First-principles data

C$_2$Cl$_6$ (hexachloroethane) (C2/m, No. 12); r²SCAN+rVV10, for its lowest face; E$_{surf}$ 0.09 J/m^2; ionisation energy (IE) for this crystal face 7.61 eV
Ag1 F6 Tl1 (P-1, No. 2); r²SCAN, for its lowest face; E$_{surf}$ 0.17 J/m^2; ionisation energy (IE) for this crystal face 9.79 eV
NaLi5B2N4 (P-1); r²SCAN, for its lowest face; E$_{surf}$ 0.55 J/m^2; ionisation energy (IE) for this crystal face 3.43 eV